First-principles data

At the r2SCAN+rVV10 level, hydroxylated m-HfO2(-111) (2.3 nm⁻² terminal OH, 2.3 nm⁻² bridging OH) with 3.1 nm⁻² adsorbed HCl (cell area 1.31 nm²) (remark: a rebuilt layer, which a real surface needn't reach; from a provisional projection) shows a back-bond strength as mean ICOHP before modification, Hf–O bonds that stay intact at surface Hf bonding to 1 added Cl of -4.83 eV and a final-state average ICOHP of the unbroken back bonds to O of surface Hf atoms having 1 added Cl neighbors of -4.58 eV. At the r2SCAN+rVV10 level, F-substituted hydroxylated hexagonal La2O3(0001) (rearranged OH termination, 2.5 OH replaced per nm²) (cell area 1.20 nm²) (remark: from a provisional projection) shows a back-bond strength as mean ICOHP before modification, La–O bonds that stay intact at surface La bonding to 1 added F of -2.89 eV and a final-state average ICOHP of the unbroken back bonds to O of surface La atoms having 1 added F neighbors of -3.04 eV. At the r2SCAN+rVV10 level, hydroxylated anatase TiO2(001), with 4.7 terminal OH per nm², after adsorbing 6.2 HF per nm² (1.28 nm² cell) (remark: a rebuilt layer, which a real surface needn't reach; from a provisional projection) shows a back-bond strength as mean ICOHP before modification, Ti–O bonds that stay intact at surface Ti bonding to 1 added F of -4.72 eV and a final-state average ICOHP of the unbroken back bonds to O of surface Ti atoms having 1 added F neighbors of -4.42 eV. At the r2SCAN+rVV10 level, hydroxylated MgO(111), with 13.1 bridging OH per nm², after replacing 3.3 OH per nm² by Cl (0.92 nm² cell) (remark: from a provisional projection) shows a back-bond strength as mean ICOHP before modification, Mg–O bonds that stay intact at surface Mg bonding to 1 added Cl of -1.42 eV and a final-state average ICOHP of the unbroken back bonds to O of surface Mg atoms having 1 added Cl neighbors of -1.43 eV.